| Crystal | Symmetry | Functional | Formation energy from the elements [eV atom⁻¹] |
|---|---|---|---|
| Pb6Te5I2 | P-1 | r²SCAN+rVV10 | -0.52 |